Relaxed structures from a DFT study of CCHCHCHC adsorbed on Si-terminated TiSi(210) (axes b < c < a)

They can include metastable forms and reference structures, such as a clean host or a free molecule. Learned potentials proposed many of the starting structures, and made any amorphous part.

A slab (C5H3Si32Ti32), relaxed in rev-vdW-DF2 with the first 36 atoms held:
72
Lattice="10.9641 0 0 -4.5495 8.8918 0 0 0 25" pbc="T T F"
Si -0.157 1.901 6
Si 4.657 3.206 6
Si -2.432 6.347 6
Si 2.382 7.652 6
Ti 2.087 3.151 6.142
Ti 6.984 4.295 6.142
Ti -0.188 7.597 6.142
Ti 4.709 8.741 6.142
Ti 1.447 0.019 6.636
Ti 6.344 1.162 6.636
Ti -0.828 4.465 6.636
Ti 4.069 5.608 6.636
Si 3.774 1.107 6.778
Si 8.588 2.413 6.778
Si 1.499 5.553 6.778
Si 6.313 6.859 6.778
Si 8.401 0.67 8.426
Si 2.251 1.975 8.426
Si 6.126 5.116 8.426
Si -0.024 6.421 8.426
Ti -0.319 1.92 8.568
Ti 4.578 3.064 8.568
Ti -2.594 6.366 8.568
Ti 2.303 7.51 8.568
Ti 7.73 3.234 9.062
Ti 1.663 4.377 9.062
Ti 5.455 7.68 9.062
Ti -0.612 8.823 9.062
Si 6.182 1.181 9.204
Si -0.907 4.322 9.204
Si 3.907 5.627 9.204
Si -3.182 8.768 9.204
Si -0.155 0.744 10.852
Si 3.72 3.885 10.852
Si -2.43 5.19 10.852
Si 1.445 8.331 10.852
Ti 8.232 0.696 11.019
Ti 2.181 1.818 11.026
Ti 5.951 5.127 11.027
Ti -0.095 6.265 11.03
Ti 5.312 2.007 11.494
Ti -0.75 3.141 11.51
Ti 3.048 6.454 11.458
Ti -3.013 7.596 11.491
Si 7.621 3.123 11.611
Si 1.51 4.348 11.629
Si 5.371 7.564 11.642
Si -0.751 8.789 11.615
Ti -0.17 0.638 13.347
Ti 3.551 3.952 13.433
Ti -2.473 5.039 13.356
Si -1.011 7.153 13.433
Si 3.964 8.476 13.423
Si 1.304 2.686 13.484
Si 6.19 3.885 13.453
Ti 1.286 8.339 13.484
Ti 2.94 0.804 13.764
Ti 7.857 1.938 13.788
Ti 0.68 5.234 13.847
Ti 5.556 6.304 13.883
Si 2.982 6.438 13.978
Si 5.228 1.845 14.191
Si -0.922 3.143 14.21
Si -3.199 7.611 14.196
C 1.45 6.947 14.989
C 4.19 5.429 15.083
C 3.37 4.599 15.873
C 1.176 5.949 15.963
C 1.973 4.797 16.197
H 3.858 3.805 16.455
H 0.254 6.024 16.558
H 1.542 4.047 16.868

A slab (C5H3Si32Ti32), relaxed in rev-vdW-DF2 with the first 36 atoms held:
72
Lattice="10.9641 0 0 -4.5495 8.8918 0 0 0 25" pbc="T T F"
Si -0.157 1.901 6
Si 4.657 3.206 6
Si -2.432 6.347 6
Si 2.382 7.652 6
Ti 2.087 3.151 6.142
Ti 6.984 4.295 6.142
Ti -0.188 7.597 6.142
Ti 4.709 8.741 6.142
Ti 1.447 0.019 6.636
Ti 6.344 1.162 6.636
Ti -0.828 4.465 6.636
Ti 4.069 5.608 6.636
Si 3.774 1.107 6.778
Si 8.588 2.413 6.778
Si 1.499 5.553 6.778
Si 6.313 6.859 6.778
Si 8.401 0.67 8.426
Si 2.251 1.975 8.426
Si 6.126 5.116 8.426
Si -0.024 6.421 8.426
Ti -0.319 1.92 8.568
Ti 4.578 3.064 8.568
Ti -2.594 6.366 8.568
Ti 2.303 7.51 8.568
Ti 7.73 3.234 9.062
Ti 1.663 4.377 9.062
Ti 5.455 7.68 9.062
Ti -0.612 8.823 9.062
Si 6.182 1.181 9.204
Si -0.907 4.322 9.204
Si 3.907 5.627 9.204
Si -3.182 8.768 9.204
Si -0.155 0.744 10.852
Si 3.72 3.885 10.852
Si -2.43 5.19 10.852
Si 1.445 8.331 10.852
Ti 8.24 0.687 11.037
Ti 2.168 1.826 11.04
Ti 5.95 5.134 11.027
Ti -0.099 6.265 11.018
Ti 5.316 1.997 11.502
Ti -0.751 3.156 11.484
Ti 3.049 6.44 11.501
Ti -3.017 7.592 11.537
Si 7.617 3.13 11.604
Si 1.513 4.347 11.619
Si -0.762 8.797 11.616
Si 5.371 7.549 11.672
Ti -0.288 0.653 13.412
Ti 3.562 3.92 13.362
Si 6.142 3.872 13.421
Ti -2.515 5.112 13.387
Si -0.946 7.196 13.445
Ti 1.311 8.367 13.357
Si 3.832 8.37 13.415
Si 1.282 2.746 13.511
Ti 7.851 1.918 13.749
Ti 2.948 0.848 13.762
Ti 0.638 5.28 13.754
Ti 5.531 6.343 14.007
Si 5.235 1.838 14.197
Si -0.964 3.222 14.166
Si 2.892 6.284 14.174
Si -3.202 7.815 14.352
C 5.733 8.359 14.921
C 7.568 6.095 14.992
C 6.676 5.625 15.978
C 5.156 7.609 15.962
H 6.771 4.591 16.332
C 5.559 6.342 16.447
H 4.211 7.992 16.372
H 4.892 5.854 17.162

A slab (C5H3Si32Ti32), relaxed in rev-vdW-DF2 with the first 36 atoms held:
72
Lattice="10.9641 0 0 -4.5495 8.8918 0 0 0 25" pbc="T T F"
Si -0.157 1.901 6
Si 4.657 3.206 6
Si -2.432 6.347 6
Si 2.382 7.652 6
Ti 2.087 3.151 6.142
Ti 6.984 4.295 6.142
Ti -0.188 7.597 6.142
Ti 4.709 8.741 6.142
Ti 1.447 0.019 6.636
Ti 6.344 1.162 6.636
Ti -0.828 4.465 6.636
Ti 4.069 5.608 6.636
Si 3.774 1.107 6.778
Si 8.588 2.413 6.778
Si 1.499 5.553 6.778
Si 6.313 6.859 6.778
Si 8.401 0.67 8.426
Si 2.251 1.975 8.426
Si 6.126 5.116 8.426
Si -0.024 6.421 8.426
Ti -0.319 1.92 8.568
Ti 4.578 3.064 8.568
Ti -2.594 6.366 8.568
Ti 2.303 7.51 8.568
Ti 7.73 3.234 9.062
Ti 1.663 4.377 9.062
Ti 5.455 7.68 9.062
Ti -0.612 8.823 9.062
Si 6.182 1.181 9.204
Si -0.907 4.322 9.204
Si 3.907 5.627 9.204
Si -3.182 8.768 9.204
Si -0.155 0.744 10.852
Si 3.72 3.885 10.852
Si -2.43 5.19 10.852
Si 1.445 8.331 10.852
Ti 8.229 0.689 11.025
Ti 2.178 1.814 11.044
Ti 5.957 5.168 11.018
Ti -0.09 6.259 11.028
Ti 5.306 1.98 11.486
Ti -0.755 3.124 11.526
Ti 3.043 6.445 11.523
Ti -3.043 7.592 11.521
Si 7.625 3.116 11.614
Si 1.512 4.333 11.618
Si 5.336 7.59 11.645
Si -0.764 8.778 11.621
Ti -0.207 0.647 13.337
Si 6.085 3.883 13.305
Ti 3.577 3.939 13.363
Ti 1.323 8.377 13.355
Si 1.389 2.711 13.549
Ti -2.515 5.062 13.47
Si -0.93 7.179 13.468
Si 3.901 8.404 13.536
Ti 2.984 0.823 13.786
Ti 0.708 5.274 13.754
Ti 5.61 6.336 13.819
Ti 7.855 2 13.853
Si -0.845 3.131 14.138
Si 5.239 1.852 14.191
Si 2.968 6.309 14.211
Si -3.169 7.718 14.249
C 8.573 3.67 15.027
C 7.375 6.042 14.99
C 7.842 3.409 16.195
C 6.726 5.615 16.17
C 6.89 4.323 16.695
H 8.056 2.528 16.816
H 6.137 6.316 16.777
H 6.328 4.05 17.591
